Simulation summary

PBE gives MgMnB4 (Cmmm) a max. atomic moment of 1.19 μ_B, a saturation magnetisation μ_0M_s of 0.00 T, an absolute value of the spin polarization at EF of 0.0 % and an E(lowest non-FM order) − E(FM) of -35 meV per magnetic atom.

r2SCAN gives SrSmNiO₄ (I4mm, tetragonal) (remark: 4f moments left out; the magnetic order is undecided) a max. atomic moment of 0.97 μ_B, a saturation magnetisation μ_0M_s of 0.13 T, an absolute value of the spin polarization at EF of 100 % and an E(lowest non-FM order) − E(FM) of -1 meV per magnetic atom.